First-principles data

SrCoF5 (P21/c) by hybrid DFT (HSE06) => calculated band gap 4.1 eV
zinc-blende cadmium sulfide by r²SCAN+rVV10 => density-of-states mass of the electrons 0.16 mₑ, density-of-states mass of the holes 2.31 mₑ, electron mass in the lightest direction 0.16 mₑ, electron mass in the heaviest direction 0.16 mₑ, distance from the electrons' edge to the other spin's 0.00 eV, holes' least distance to the next band, among the states near their edge 0.00 eV [experiment: CdS (phase not stated): electron mass = 0.21 m_e (averaged effective mass)]
Fe4Ni3 (P-1), (02-1) surface by DFT (r2SCAN) => work function 4.9 eV
HfTe4Cl6 (P-1), (101) surface by r²SCAN+rVV10 => surface energy 0.2 J/m²
AuDy₅Tl₄(215) slab (P4/mmm, no. 123) by DFT (r2SCAN) => surface energy 1.0 J/m²
CaCd(CO3)2 (R-3), (10-14) surface by DFT (r2SCAN) => ionization potential 6.3 eV
low-temperature Al₁₁Mn₄(012) slab by DFT (r2SCAN) => surface energy 1.5 J/m²
As3Se2 (R-3m), (01-12) surface by r²SCAN+rVV10 => surface energy 0.1 J/m²